Ir2Si4Zr3 [C2/m] by PET-OMat-S (machine-learned potential) → volume 16.6 Å³ per atom
B2TiV [Pmc21], at 15 GPa by DFT (PBEsol) → volume 9.1 Å³ per atom